First-principles data

r²SCAN+rVV10 gives the etch step *AlF3 + HF(g) → *AlF3-F + H (on 1 O) (HF splitting its H-F bond) on fluorinated α-Al2O3(1-102), with 8.2 terminal F and 8.2 bridging F per nm² (1.22 nm² cell) (remark: the saddle covers only a later part of the step; the surface is metastable, as it has a lower form) a zero-point vibrational energy (ZPVE) correction to the barrier height from the adsorbed state of -0.03 eV and a ZPE(TS) − ZPE(separated reactants) of 0.04 eV.

r2SCAN predicts that Si→Al substitution (Si in place of Al) at the Σ3 (112)[1-10] symmetric tilt GB in CsCl-structure RhAl (most favorable segregation site, 1 solute per 0.87 nm²) has a shortest Si-Rh distance from the solute of 2.47 Å, a shortest Si-Al distance from the solute of 2.68 Å, a Bader charge on the Si solute atom of 0.52 e and a V_Vor(Si solute) of 13.1 Å³.

rev-vdW-DF2 predicts that the reaction Ru(chd)* → Ru(cyclo[CH2CHCHCHCHCH])* + H* on Ru(10-11) (chd: 1,3-cyclohexadiene) (remark: this method missed its lab check; the barrier may be too low, as DFT didn't follow the whole path) has a forward activation barrier from the adsorbed reactant of 0.57 eV.

ωB97M-V//r²SCAN+rVV10 predicts that the BCl3/GaAs(110) adsorption system with a bare substrate (non-dissociative adsorption, θ = 0.74 nm⁻²) (remark: the same calculation in r2SCAN+rVV10 missed its lab check) has an adsorption energy (negative if bound) of -1.13 eV.

LC-ωPBE-D3(BJ)/SMD//B3LYP-D4 gives the aqueous cleavage of the Si-Sn bond of Si(OH)3-SnH3 (a cluster model of SiGeSn) by water (3 further explicit waters, in pure water, associative path) (remark: this method missed its lab check) an activation free energy at 25 °C (largest rise from the reactants or any earlier minimum) of 82.1 kJ mol⁻¹ and a log10 of the pseudo-first-order Eyring rate constant per bond in s⁻¹ at 25 °C in pure water of -1.6.

HISS predicts that H at an interstitial site in amorphous In-Ga oxide (In:Ga = 3:1 at. ratio) (realization no. 8 of the 180-atom cell, electron chemical potential at the CBM, atomic reference ½H2) (remark: a learned potential made the glass; not checked against measurements; includes a lasting rearrangement of the glass) has a formation energy of the charge -1 defect at its most stable site as an OH group with two electrons trapped alongside of -0.28 eV.

PBEsol predicts that a perovskite-type SrTiO3/BaTiO3 superlattice with (111) interfaces (1 + 1 cation planes per period, cell relaxed to zero stress, R3m) (remark: not checked against measurements) has a lowest Γ-point optical phonon frequency (40-atom cell, no LO-TO splitting) of 85 cm-1 and a maximum zone-center optical frequency ω_max for the 40-atom cell excluding LO-TO splitting of 794 cm-1.

LAK on r²SCAN geometries predicts that an O atom (neighbours Ga at 1.81 Å (which has 3 O), Zn at 1.99 Å (5 O), In at 2.12 Å (5 O); 2.75 Å from the defect) at an O vacancy holding two H (charge 0; as two H on metals; the missing O was bonded to 1 Ga and 2 Zn; nearest metals Zn at 1.8 Å, Zn at 1.9 Å, Ga at 2.4 Å, Zn at 3.3 Å and Ga at 3.3 Å) in a-InGaZnO (In:Ga:Zn = 1:1:4) (remark: such values missed their lab check; a learned potential made the glass) has an electric quadrupole coupling constant C_Q of the O-17 nucleus of -3.01 MHz and a quadrupole asymmetry parameter η of 0.89.

rev-vdW-DF2 predicts that the NbCl5/RuAl(110) adsorption system with a bare substrate (non-dissociative adsorption, θ = 1.00 nm⁻²) (remark: the same calculation in r2SCAN+rVV10 missed its lab check; at best metastable, as a reacted form is lower in r2SCAN+rVV10) has an adsorption energy (negative if bound) of -3.56 eV.

DD-PBE0 gives H at an interstitial site in low-density amorphous InGaZnO4, ρ = 5.53 g cm⁻³ (remark: a learned potential made the glass; leaves out levels buried in the valence band) a std. dev. over sites of the occupied H KS level, charge -1 of 0.22 eV.

r²SCAN+rVV10 gives GeCl4 on α-cristobalite SiO2(101) with 4.9 single silanols per nm² (non-dissociative adsorption, θ = 0.61 nm⁻²) a minimum non-bonding separation of adsorbate Cl from surface O of 3.16 Å and a largest Ge-Cl bond length change, adsorbed minus free molecule of 0.003 Å.

r²SCAN-D4//ωB97X-D3(BJ) predicts that the gas-phase ion-pair formation e⁻ + WHF5 → WHF4⁺ + F⁻ + e⁻ (remark: not checked against measurements) has a thermochemical threshold at 0 K of 10.07 eV.